Simulation summary

optB86b-vdW on r2SCAN geometries run on Ru2Al3 (I4/mmm), Ir diffusing by the vacancy mechanism, on Ru's site, paired with a vacancy of Ru (remark: not checked against measurements) finished: E_b(solute–vacancy), with E_b > 0 for attraction = 0.08 eV
PBEsol ΔSCF on r2SCAN+rVV10 geometries run on amorphous SiO2 with 4.1 OH per nm², Zn atom (bonded to 2 O of the surface) of the adsorbed product of the step O-H* + O-Zn(OH)* → (O)2Zn* + H2O (earlier: ZnMe2 binds at O-H and loses Me as CH4, then H2O replaces the grafted group's Me with OH, releasing CH4), coverage 0.69 per nm² (remark: its lab check passed, but had no case like this; one small patch, and a learned potential made the glass; the surface is metastable, as it has a lower form; its calibration, in a metal, may not carry over; the product may have lower forms) finished: Zn 2p3/2 BE (vs. E_vac of the adsorbate-free surface, one-point calibration to experiment) = 1028.91 eV
r2SCAN+rVV10 run on C2H6 adsorbed on hydroxylated β-Ga2O3(010), with 5.8 terminal OH and 5.8 bridging OH per nm², coverage 0.73 per nm², intact finished: Bader charge on the adsorbate (net, positive for electron loss) = 0.00 e, adsorption-induced change in vacuum level, ΔE_vac = -0.04 eV
RPBE run on Sn at the (11-23)[1-100] symmetric tilt boundary in hexagonal close-packed Ru, 1.21 solute atoms per nm² (remark: the same calculation in r2SCAN missed its lab check) finished: energy change on moving the solute from its most stable bulk Ru site to the most stable segregation site (negative if bound) = -1.28 eV
r2SCAN+rVV10 + harmonic transition-state theory on rescaled rev-vdW-DF2 geometries and vibrations run on outward diffusion of B at the Si-terminated NbSi2(10-12) surface, 1.0 B atoms/nm², from its most stable site 2.15 to 4.3 Å deep to that up to 2.15 Å deep (remark: not checked against measurements; the saddle leads to a state with a displaced host atom) finished: decadic logarithm of the 200 °C rate coefficient in s⁻¹ = -1.6, decadic logarithm of the 300 °C rate coefficient in s⁻¹ = 1.0, decadic logarithm of the 400 °C rate coefficient in s⁻¹ = 2.8
r2SCAN molecular dynamics run on boron nitride (F-43m), nitrogen recoil atom, bonded to 4 B, 184-atom cell at 0 K, kicked along [-0.08 -1 -0.75], 33° from pointing at a bonded neighbour, on a line that passes 0.4 Å from the N atom 2.5 Å ahead, one trajectory after a recoil of 32.6 eV finished: recoil atom displacement after 27.34 fs = 2.48 Å, recoil atom displacement after 39.51 fs = 2.68 Å, recoil atom displacement after 57.96 fs = 2.24 Å, recoil atom displacement after 88.26 fs = 1.96 Å, recoil atom displacement after 130.58 fs = 2.32 Å
r2SCAN+rVV10//rev-vdW-DF2 run on surface reaction SiH2Cl2(a) → SiH2Cl(a) + Cl(a) on the Si termination of Mo3Si(110) in the presence of 8.9 preadsorbed Si atoms per nm², 1.35 nm² cell (remark: the same calculation in rev-vdW-DF2 missed its lab check on clean surfaces' barriers; it binds differently on the clean surface) finished: TS energy shift, covered minus clean surface, gas-referenced = 1.59 eV
r2SCAN+rVV10 run on free-standing α-Al2O3(0001) slab (corundum, R-3c) with 7 cation layers, indexed on a 4.8 × 4.8 × 13.0 Å cell, 2×2 cell, bare, doped with 2 Mg for Al and 1 O vacancy per 78 Å² cell, dopants in the outermost cation layer (remark: this method missed its lab check) finished: E_seg (vs. film center, < 0 favorable) = -0.543 eV per Mg